We ran DFT (r2SCAN) on a (101)-oriented surface of CuIrCa [Imma, no. 74] and found that its work function φ is 2.7 eV. We ran DFT (r2SCAN) on a (131)-oriented surface of Nb<sub>5</sub>Ta<sub>2</sub>Ti<sub>4</sub> [P-1, no. 2] and found that its work function φ is 3.5 eV. When the (101) surface of CuSe2 [Pnnm] is calculated with DFT (r2SCAN), the work function φ is 5.2 eV. When a (001)-oriented surface of Zr<sub>6</sub>CN<sub>2</sub> [P4<sub>2</sub>/mnm, no. 136] is calculated with DFT (r2SCAN), the work function φ is 3.0 eV. When a (111)-oriented surface of Al<sub>4</sub>Ir<sub>3</sub>Mn [Pmmm, no. 47] is calculated with DFT (r2SCAN), the work function φ is 4.2 eV. When a (101)-oriented surface of TaTi<sub>5</sub>C<sub>5</sub> [C2/m, no. 12] is calculated with DFT (r2SCAN), the work function φ is 3.9 eV. When a (1 0 5) slab of DyCo₂Ge₂ [I4/mmm, No. 139] is calculated with DFT (r2SCAN), the work function φ is 3.9 eV. When a (201)-oriented surface of ZnRu<sub>4</sub>Nb<sub>3</sub> [P4/mmm, no. 123] is calculated with DFT (r2SCAN), the work function φ is 3.9 eV.